Calculated properties

r2SCAN run on ordered W0.5Mo0.5Te2, two-dimensional crystal finished: work function Φ = 4.65 eV
PBEsol run on WSe2, two-dimensional crystal, +6% in-plane uniaxial strain perpendicular to the shortest lattice vector, other dimensions fixed finished: work function Φ = 5.01 eV
r2SCAN run on ScGeGaTe4, sheet (remark: doubtful) finished: work function Φ = 5.17 eV
PBE run on TaS2, two-dimensional crystal, biaxial strain ε_∥ = -1.6% finished: work function Φ = 5.87 eV
PBEsol run on ZrSnSe4, two-dimensional crystal, biaxial strain ε_∥ = -0.8% finished: work function Φ = 5.79 eV
PBEsol run on CuZnPCl, two-dimensional crystal, lattice parameters set to MnZnPCl values (remark: doubtful) finished: work function Φ = 5.24 eV
r2SCAN run on MoReS4, two-dimensional crystal finished: work function Φ = 4.64 eV
PBEsol run on FeGaO2Cl2, sheet (remark: not the ground state; doubtful) finished: work function Φ = 6.42 eV
LDA run on NbS2, two-dimensional crystal, uniaxial strain ε_yy = +3%, y in-plane and ⊥ shortest lattice vector finished: work function Φ = 6.41 eV
revPBE run on Ti3Se5S, sheet, +1.5% biaxial strain in its plane finished: work function Φ = 5.30 eV
PBE run on ordered LiGaS1.5Te0.5, two-dimensional crystal (remark: doubtful) finished: work function Φ = 5.66 eV
PBEsol run on PtTa2S4Se2, sheet (remark: doubtful) finished: work function Φ = 5.26 eV